Calculated properties

When F on S's site in free-standing monolayer 1T-PtS2 is calculated with HSE06 (remark: may be a broken-symmetry spin state; such sites, shapes and spins missed their lab check), the net spin magnetic moment (q = -1) is 0.0 μB.